C10H14GeN6O4 (C2/c)
functional: r²SCAN+rVV10
field gradient Vzz (Ge): 3.97 ×10²¹ V/m²
field gradient's asymmetry (Ge): 0.50
quadrupole coupling size (Ge): 18.8 MHz
highest NQR line (Ge): 3.07 MHz

Ni5GaAs2 (Immm)
functional: r2SCAN
shear modulus: 64.5 GPa
Young's modulus: 172 GPa
Poisson ratio: 0.33
density: 8.45 g/cm³
hydrostatic bulk modulus: 170 GPa
universal anisotropy index: 0.19

Sc3Pd2Ga (P4/mmm)
functional: r2SCAN
interband ε2 (3 eV): 7.3
interband ε2 (5 eV): 13

rhombohedral V$_{3}$TaSe$_{8}$ (R$\bar{3}$m, rhombohedral)
functional: r²SCAN+rVV10
nearest neighbours (V–Se): 2.51 Å
nearest neighbours (Ta–Se): 2.56 Å

triclinic NbLi$_{8}$O$_{6}$ (P$\bar{1}$, triclinic)
functional: r²SCAN shifted to the HSE06 gap
calculated onset above band gap: 0.26 eV
onset of direct absorption at 10 per μm: 3.12 eV
direct absorption at 589 nm: 0.69 per μm
efficiency of an ideal solar cell 0.5 μm thick by direct absorption: 12.0 %

orthorhombic FeCr$_{5}$V$_{6}$ (Immm, orthorhombic)
functional: r2SCAN
mean Bader basin volume (V): 11.3 Å³
mean Bader basin volume (Cr): 13.7 Å³
mean Bader basin volume (Fe): 15.4 Å³

tetragonal Zn$_{4}$AuAg$_{3}$Sr$_{2}$ (P$\bar{4}$m2, tetragonal)
functional: r2SCAN
electrons per atom (filled shells, Ag 4d): 9.9
band centre from the Fermi level (filled shells, Ag 4d): -5.19 eV
electrons per atom (filled shells, Au 5d): 9.8
band centre from the Fermi level (filled shells, Au 5d): -4.75 eV
electrons per atom (filled shells, Zn 3d): 10
band centre from the Fermi level (filled shells, Zn 3d): -7.51 eV

monoclinic InScRbTe$_{3}$ (P2$_{1}$/m, monoclinic)
functional: r²SCAN+rVV10
electrons per atom (filled shells, Rb 4p): 6.0
band centre from the Fermi level (filled shells, Rb 4p): -11.53 eV
electrons per atom (filled shells, Sc 3d): 1.7
band centre from the Fermi level (filled shells, Sc 3d): -2.02 eV
electrons per atom (filled shells, In 5s): 1.2
band centre from the Fermi level (filled shells, In 5s): -5.07 eV